crystal & symmetry & method & remark & electron effective mass [m_e] \\
\hline
Sr$_{4}$MgO$_{5}$ & I4/mmm & PBEsol+D3(BJ) & - & 0.55 \\
ordered Mg$_{0.25}$Zn$_{0.25}$Cd$_{0.5}$S$_{0.5}$Se$_{0.5}$ & Pm & r2SCAN+rVV10 & - & 0.16 \\
B$_{2}$NP & P$\bar{4}$m2 & GGA-PBEsol & doubtful: the gap is so narrow that the bands may be inverted & 0.23 \\
Rb4I3BrF4 & Amm2 & GGA-PBEsol & - & 0.78 \\